Simulation summary

| compound | symmetry | system | method | remark | formation energy [eV] |
|---|---|---|---|---|---|
| orthorhombic Co3Pt13 | No. 38 | neutral Co vacancy (VCo) (next to 2 Co and 10 Pt), supercell size: 32 atoms, chemical potential limit: Co-rich | PBEsol | - | 1.21 |
| monoclinic RuCu5 | No. 12 | neutral interstitial C atom (C_i), supercell size: 30 atoms, chemical potential limit: Ru-rich | PBEsol | - | 1.30 |
| monoclinic HgGa4As4S | No. 8 | neutral As vacancy (VAs) (site 4 of 4), 30 atoms per supercell, pure elements as reference | PBEsol | - | 3.20 |
| rhombohedral NaScBi2O6 | No. 146 | neutral native O interstitial (O_i), 30 atoms per supercell, pure elements as reference | PBEsol | - | 0.69 |
| tetragonal Sn2HgS3 | No. 139 | neutral Sn on the S site (SnS) (next to 4 Hg and 2 Sn), 30 atoms per supercell, pure elements as reference | PBEsol | - | 0.09 |
| LiSnAs | R-3m | neutral Sn-on-As antisite, 24-atom cell, from the pure elements | PBEsol | doubtful | 0.94 |
| tetragonal YInAl2N4 | No. 82 | neutral In vacancy (VIn), 40 atoms per supercell, pure elements as reference | HSE06 | doubtful: it includes the strain energy of another functional's geometry | 5.47 |
| monoclinic InGa2Al3Sb6 | No. 8 | neutral interstitial H atom (H_i), 36 atoms per supercell, pure elements as reference | r2SCAN+SOC | doubtful: it includes the strain energy of another functional's geometry | 1.48 |
| Mg6YAg4 | P-6m2 | neutral Mg vacancy (4-fold site), 33-atom cell, from the pure elements | GAM | doubtful: it includes the strain energy of another functional's geometry | 0.59 |
| trigonal Zr2TiSn2Se10 | No. 156 | neutral Sn vacancy (VSn) (site 2 of 2), 45 atoms per supercell, pure elements as reference | HSE06+D3(BJ) | doubtful: it includes the strain energy of another functional's geometry | 3.08 |
| AuCu3 | P63/mmc | neutral Cu-on-Au antisite, 24-atom cell, Au-rich | PBEsol+D3(BJ) | doubtful: it includes the strain energy of another functional's geometry | 0.70 |
| monoclinic Ge5Si | No. 4 | neutral Ge vacancy (VGe) (site 4 of 5), supercell size: 24 atoms, chemical potential limit: Si-rich | MACE-MPA-0 (machine-learned potential) | - | 2.03 |
| Cs2NaAsBr6 | Fm-3m | neutral Cs vacancy, 30-atom cell, from the pure elements | SOGGA11 | doubtful: it includes the strain energy of another functional's geometry | 3.58 |
| monoclinic ZrCu3 | No. 12 | neutral Cu on the Zr site (CuZr) (16-fold site), supercell size: 36 atoms, chemical potential limit: Cu-rich | SevenNet-0 (machine-learned potential) | - | -0.19 |
| Sr3Ca3As4P2 | P-62m | neutral P-on-As antisite, 36-atom cell, from the pure elements | PBEsol+D3(BJ) | doubtful: it includes the strain energy of another functional's geometry | 0.08 |
| tetragonal MgRh2PdB | No. 123 | neutral Mg on the Rh site (MgRh), 30 atoms per supercell, pure elements as reference | BEEF-vdW | doubtful: it includes the strain energy of another functional's geometry | -0.30 |
| monoclinic Ge2BiSb3Te8 | No. 8 | neutral Te vacancy (VTe) (site 7 of 8), 42 atoms per supercell, pure elements as reference | r2SCAN+rVV10 | - | 1.60 |
| rhombohedral Mg3Pd4Sb | No. 166 | neutral Sb vacancy (VSb), 32 atoms per supercell, pure elements as reference | r2SCAN-L | doubtful: it includes the strain energy of another functional's geometry | 1.84 |
| YSc3In2N6 | P2/m | neutral Sc vacancy (site 1 of 2), 24-atom cell, from the pure elements | SevenNet-0 (machine-learned potential) | - | 7.79 |
| hexagonal Pt5Al | No. 189 | neutral interstitial H atom (H_i), supercell size: 36 atoms, chemical potential limit: Al-rich | r2SCAN | - | 0.67 |
| orthorhombic Ga2Al2P3Sb | No. 38 | neutral Ga vacancy (VGa) (next to 2 P and 2 Sb), 32 atoms per supercell, pure elements as reference | r2SCAN | - | 2.34 |
| tetragonal ScZr2InN | No. 123 | neutral N vacancy (VN), 30 atoms per supercell, pure elements as reference | r2SCAN | - | 4.19 |
| FrCuCl3 | C2/c | neutral Fr vacancy, 30-atom cell, from the pure elements | PBEsol | doubtful | 4.45 |
| trigonal HgZn2S2Te | No. 156 | neutral S on the Te site (STe), 24 atoms per supercell, pure elements as reference | PET-OMat-S (machine-learned potential) | - | -0.64 |
| monoclinic MnFe3Ni4 | No. 10 | neutral Mn vacancy (VMn), 32 atoms per supercell, pure elements as reference | PBEsol | - | 1.63 |
| InAlO2 | R-3m | neutral In vacancy, 28-atom cell, from the pure elements | r2SCAN | - | 2.84 |
| Hf4PdCu | Cmmm | neutral Pd-on-Cu antisite, 36-atom cell, from the pure elements | PBEsol | - | -1.05 |
| monoclinic GaAl4N5 | No. 8 | neutral N vacancy (VN) (site 2 of 5), 50 atoms per supercell, pure elements as reference | r2SCAN | - | 5.13 |
| tetragonal Hf2TiGe2 | No. 127 | neutral interstitial C atom (C_i), 30 atoms per supercell, pure elements as reference | optB88-vdW | - | -1.74 |
| monoclinic Y6ScGaN8 | No. 10 | neutral native N interstitial (N_i), 32 atoms per supercell, pure elements as reference | LDA | doubtful: it includes the strain energy of another functional's geometry | 0.49 |
| hexagonal La2Ni2GeAs | No. 187 | neutral Ge on the As site (GeAs), 24 atoms per supercell, pure elements as reference | r2SCAN+SOC | - | 1.35 |
| cubic Hf6Al2N | No. 225 | neutral interstitial C atom (C_i), 36 atoms per supercell, pure elements as reference | r2SCAN+SOC | doubtful: it includes the strain energy of another functional's geometry | -0.86 |